Simulation summary

crystal & symmetry & case & theory & remark & result & measured \\
\hline
Al_In defect in a free-standing InSe monolayer & - & - & r2SCAN+rVV10 + SOC & such values missed their lab check & charge-state transition level (1+/2+) referenced to the VBM -0.95 eV; charge-state transition level (1+/2+) under the CBM 3.00 eV; ε(+2/+1) vs. vacuum -7.19 eV; charge-state transition level (0/1+) referenced to the VBM -0.27 eV; charge-state transition level (0/1+) under the CBM 2.32 eV; ε(+1/0) vs. vacuum -6.51 eV & - \\
2H-molybdenum ditelluride & - & boron substitutional on tellurium (B$_{\mathrm{Te}}$) & r2SCAN+rVV10 with HSE06 band edges & - & charge-state transition level (1-/0) referenced to the VBM 0.44 eV; charge-state transition level (1-/0) under the CBM 0.75 eV & - \\
vacancy of Te beside a vacancy of Te across the layer in free-standing monolayer 2H-WTe2 & - & - & DFT-HSE06 & such values missed their lab check & charge-state transition level (1-/0) referenced to the VBM 1.33 eV; charge-state transition level (1-/0) under the CBM 0.20 eV; ε(0/-1) vs. vacuum -3.67 eV & - \\
Mn_Mo point defect in suspended monolayer 2H-MoSe$_2$ & - & - & DFT-HSE06 & the defect holds the carrier little better than the perfect sheet does; such values missed their lab check & charge-state transition level (2-/1-) referenced to the VBM 2.20 eV; charge-state transition level (2-/1-) under the CBM -0.22 eV; ε(-1/-2) vs. vacuum -3.52 eV & - \\
ZrO2 & P42/nmc & N on O's site & DD-RSH-CAM & an unsure finite-size correction; this method missed its lab check & charge-state transition level (4+/5+) referenced to the VBM 1.89 eV; charge-state transition level (4+/5+) under the CBM 4.78 eV & - \\
Si-rich a-SiN:H (13% H) containing one added Ru atom & - & lowest-energy site per supercell, averaged over supercells & HSE06 on r2SCAN geometries & not checked against measurements; the glass is a bond-switching model & charge-state transition level (1+/2+) referenced to the VBM 0.51 eV; charge-state transition level (0/1+) referenced to the VBM 0.62 eV; charge-state transition level (1-/0) referenced to the VBM 2.82 eV & - \\
quartz (silicon dioxide) & P3$_2$21 & chromium substitutional on silicon (Cr$_{\mathrm{Si}}$), lowest-energy configuration for each charge state & DFT-r2SCAN & not checked against measurements & charge-state transition level (0/1+) referenced to the VBM 1.24 eV; shift per unit pressure of the (+1/0) defect level measured from the valence band edge, E$_T$ − E$_V$ 39 meV/GPa; rate of change with pressure of E$_C$ − E$_T$ for the (+1/0) level 54 meV/GPa & - \\
GeSi$_3$ & P$\bar{4}$m2 & interstitial tantalum atom (Ta$_{\mathrm{i}}$), atomically ordered alloy & DD-RSH-CAM & a lower state may be missing; spin-orbit coupling matters here, and is left out; less sure for a partly filled d or f shell; a charge may not be stable; this method missed its lab check & charge-state transition level (1+/2+) referenced to the VBM 0.20 eV; charge-state transition level (1+/2+) under the CBM 0.70 eV & - \\
bixbyite In2O3 & Ia-3 & H on O's site & HSE06 + a hydrogenic model with r2SCAN's band mass & the host's gap may be too narrow; this method missed its lab check & charge-state transition level (0/1+) referenced to the VBM 2.58 eV; charge-state transition level (0/1+) under the CBM 0.03 eV & - \\
N on O's site in amorphous Ga2O3 & - & at an O site originally bonded to Ga at 1.83 Å, Ga at 1.91 Å, Ga at 1.92 Å & DFT-HSE06 & a learned potential made the glass; not checked against measurements, and a related check on crystals missed; one site in one model & charge-state transition level (1-/1+) referenced to the VBM 1.68 eV & - \\
α-aluminum oxide & R$\bar{3}$c & phosphorus substitutional on oxygen (P$_{\mathrm{O}}$), spin magnetic moments of 0 and 1 μB in charge states +3 and +2, respectively, metastable in charge state +3 & DFT-HSE06 & it has rearranged away from the named sites; one charge is never the lowest (negative U) & charge-state transition level (2+/3+) referenced to the VBM 3.20 eV; charge-state transition level (2+/3+) under the CBM 4.92 eV & - \\
4H-silicon carbide & - & titanium substitutional on silicon (Ti$_{\mathrm{Si}}$), quasi-cubic Si site, spin moment 0 μB in charge state 0 and 1 μB in charge state -1 & HISS & this method missed its lab check & charge-state transition level (1-/0) referenced to the VBM 3.06 eV; charge-state transition level (1-/0) under the CBM 0.62 eV & SiC (4H, P63mc): defect level below the conduction band = 0.16 eV (single crystal, for Ti, ionized acceptor, cubic site), defect level below the conduction band = 0.12 eV (for Ti, acceptor, hexagonal site) \\
c-silicon & - & substitutional palladium impurity (Pd$_{\mathrm{Si}}$), lowest-energy configuration for each charge state & DFT-HSE06 & the spin is unsure & charge-state transition level (0/1+) referenced to the VBM 0.33 eV; shift per unit pressure of the (+1/0) defect level measured from the valence band edge, E$_T$ − E$_V$ -6 meV/GPa; rate of change with pressure of E$_C$ − E$_T$ for the (+1/0) level -11 meV/GPa & Si (Fd-3m): defect level above the valence band = 0.3 eV (for Pd, donor, substitutional, activation energy) \\
lone Se adatom on free-standing phosphorene-like (puckered) monolayer GeSe & - & - & dielectric-dependent range-separated hybrid r2SCAN & one charge is never the lowest in HSE06 (negative U); an unsure charge correction; a charge is only barely stable; such values missed their lab check & charge-state transition level (2-/1-) referenced to the VBM 1.99 eV; charge-state transition level (2-/1-) under the CBM 0.67 eV; ε(-1/-2) vs. vacuum -3.53 eV & - \\
Pd on S's site in free-standing monolayer 2H-MoS2 & - & - & r2SCAN+rVV10 + SOC & such values missed their lab check & charge-state transition level (1-/0) referenced to the VBM 1.86 eV; charge-state transition level (1-/0) under the CBM -0.13 eV; ε(0/-1) vs. vacuum -4.26 eV & - \\
monoclinic hafnia & - & arsenic substitutional on oxygen (As$_{\mathrm{O}}$), O site with 3 Hf ligands, mean bond length 2.08 Å, net spin moment 1 μB when the charge is +2 and 0 μB when it is +1, metastable geometry at charge +1 & DFT-HSE06 & it has rearranged away from the named sites; one charge is never the lowest (negative U) & charge-state transition level (1+/2+) referenced to the VBM 2.74 eV; charge-state transition level (1+/2+) under the CBM 2.98 eV & - \\
zinc-blende cadmium sulphide & F$\bar{4}$3m & germanium substitutional on sulfur (Ge$_{\mathrm{S}}$) & DD-RSH-CAM & - & charge-state transition level (2+/4+) referenced to the VBM 1.21 eV; charge-state transition level (2+/4+) under the CBM 1.47 eV; charge-state transition level (0/2+) referenced to the VBM 1.44 eV; charge-state transition level (0/2+) under the CBM 1.24 eV; charge-state transition level (1-/0) referenced to the VBM 2.14 eV; charge-state transition level (1-/0) under the CBM 0.54 eV & - \\
B-tantala & - & gadolinium substitutional on tantalum (Gd$_{\mathrm{Ta}}$) & DFT-HSE06 & the host's gap is unsure; 4f levels left out & charge-state transition level (2-/0) referenced to the VBM 1.21 eV; charge-state transition level (2-/0) under the CBM 3.55 eV & - \\
ferroelectric LiNbO3 & R3c & interstitial Cr & r2SCAN with HSE06 band edges & a lower state may be missing; less sure for a partly filled d or f shell; an unsure finite-size correction; the host's gap is unsure; the guest may have taken a host atom's site & charge-state transition level (3+/4+) referenced to the VBM 1.83 eV; charge-state transition level (3+/4+) under the CBM 3.20 eV & - \\
orthorhombic perovskite PZO & Pbam & tin substitutional on lead (Sn$_{\mathrm{Pb}}$), Wyckoff site 4g, coordinated by 4 O atoms, average bond length 2.50 Å & DD-RSH-CAM & a charge may not be stable; the carriers may be the host's own & charge-state transition level (2-/0) referenced to the VBM 4.18 eV; charge-state transition level (2-/0) under the CBM 0.20 eV & - \\
MgO & Fm-3m & P on O's site & G₀W₀@r2SCAN + r2SCAN relaxation energies & an unsure finite-size correction; the host's gap may be too narrow; not converged with the cell's size; not checked against measurements & charge-state transition level (3+/5+) referenced to the VBM 2.24 eV & - \\
YAl$_3$N$_4$ & Cm & tungsten substitutional on yttrium (W$_{\mathrm{Y}}$), atomically ordered alloy & DD-RSH-CAM & spin-orbit coupling matters here, and is left out; less sure for a partly filled d or f shell & charge-state transition level (2+/3+) referenced to the VBM 2.02 eV; charge-state transition level (2+/3+) under the CBM 2.25 eV; charge-state transition level (1+/2+) referenced to the VBM 2.66 eV; charge-state transition level (1+/2+) under the CBM 1.61 eV; charge-state transition level (0/1+) referenced to the VBM 3.43 eV; charge-state transition level (0/1+) under the CBM 0.84 eV & - \\
β-silicon nitride & - & phosphorus substitutional on nitrogen (P$_{\mathrm{N}}$), N site with 3 Si ligands, mean bond length 1.74 Å, net spin moment 1 μB when the charge is +1 and 0 μB when it is 0, metastable geometry at charge +1 & DFT-r2SCAN & one charge is never the lowest (negative U); this method missed its lab check & charge-state transition level (0/1+) referenced to the VBM 0.29 eV; charge-state transition level (0/1+) under the CBM 4.70 eV & - \\
interstitial H inside the layer in free-standing monolayer 1T-ZrS2 & - & - & dielectric-dependent range-separated hybrid r2SCAN & depends on the cell's size; the same atoms are lower as another defect; one charge is never the lowest in HSE06 (negative U); such values missed their lab check & charge-state transition level (1-/0) referenced to the VBM 1.23 eV; charge-state transition level (1-/0) under the CBM 1.63 eV; ε(0/-1) vs. vacuum -6.28 eV & - \\
copper(I) oxide & Pn$\bar{3}$m & zinc substitutional on copper (Zn$_{\mathrm{Cu}}$), lowest-energy configuration for each charge state & DFT-r2SCAN & one charge would lose its carrier to a band; not checked against measurements & charge-state transition level (1-/0) referenced to the VBM 0.99 eV; shift per unit pressure of the (0/-1) defect level measured from the valence band edge, E$_T$ − E$_V$ 8 meV/GPa; rate of change with pressure of E$_C$ − E$_T$ for the (0/-1) level 11 meV/GPa & - \\
interstitial Sn in fluorinated silica glass (SiOF) containing 7% F & - & lowest-energy site per supercell, averaged over supercells & DD-PBE0 on r2SCAN geometries & not checked against measurements; the glass is a bond-switching model & charge-state transition level (1+/2+) referenced to the VBM 4.99 eV; charge-state transition level (0/1+) referenced to the VBM 6.84 eV & - \\
rutile GeO2 & P42/mnm & interstitial W & DD-RSH-CAM & a lower state may be missing; spin-orbit coupling matters here, and is left out; less sure for a partly filled d or f shell; the host's gap may be too wide; this method missed its lab check & charge-state transition level (2+/3+) referenced to the VBM 3.61 eV; charge-state transition level (2+/3+) under the CBM 1.62 eV & - \\
paratellurite (tellurium dioxide) & - & arsenic substitutional on oxygen (As$_{\mathrm{O}}$) & DD-RSH-CAM & the host's gap may be too wide; this method missed its lab check & charge-state transition level (1-/3+) referenced to the VBM 2.56 eV; charge-state transition level (1-/3+) under the CBM 2.37 eV & - \\
Pb2ZrTiO6 & R3m & C on Pb's site, on the 3a site with 9 O neighbours at a mean 2.77 Å & DD-RSH-CAM & - & charge-state transition level (1-/2+) referenced to the VBM 3.25 eV; charge-state transition level (1-/2+) under the CBM 1.13 eV & - \\
alpha-stannous oxide & - & interstitial sodium atom (Na$_{\mathrm{i}}$) & DD-RSH-CAM + a hydrogenic model with r2SCAN's band mass & an unsure finite-size correction; a lower state may be missing; the host's gap may be too wide; this method missed its lab check & charge-state transition level (0/1+) referenced to the VBM 0.49 eV; charge-state transition level (0/1+) under the CBM 0.01 eV & - \\
wurtzite gallium(III) nitride & P6$_3$mc & gallium–nitrogen divacancy (Va$_{\mathrm{Ga}}$–Va$_{\mathrm{N}}$), N↑ − N↓ equivalent to 1 μB at q = +3 and 2 μB at q = +2 & DD-r2SCAN & the spin is unsure; may be a broken-symmetry spin state & charge-state transition level (2+/3+) referenced to the VBM 0.43 eV; charge-state transition level (2+/3+) under the CBM 3.26 eV & - \\
cubic Y2O3 & Ia-3 & Ni on Y's site, in its lowest form at each charge & DFT-r2SCAN & not checked against measurements & charge-state transition level (0/1+) referenced to the VBM 0.94 eV; shift per unit pressure of the (+1/0) defect level measured from the valence band edge, E$_T$ − E$_V$ 33 meV/GPa; rate of change with pressure of E$_C$ − E$_T$ for the (+1/0) level -5 meV/GPa & - \\